DFT results

BaAgAlF6 (P312), at 1.5 GPa; AM05 (remark: doubtful); directionally averaged hole effective mass (harmonic mean): 7.394 m₀
Zn₂Ga₃AlO₈ (#166); GGA-PBEsol; directionally averaged hole effective mass (harmonic mean): 1.890 m₀